uncharged 180° wall between polar domains in SnS-structured monolayer SiSe, started on a row with an upper metal, two walls per 10 cells / PBEsol (remark: not checked against measurements; the wall may be at a saddle, and functionals differ widely) / DW width, steepest-gradient estimate between rows 9.4 Å / peak polar displacement between the walls normalised to that of the uniformly polarised layer 0.91